First-principles data

Task: estimate the hybrid DFT (HSE06) result for a neutral tin monovacancy (4-fold site) in La2Rh4CuSn3 in P-4m2 (30-atom cell, from the pure elements) (remark: doubtful: it includes the strain energy of another functional's geometry).
Answer: defect formation energy 2.57 eV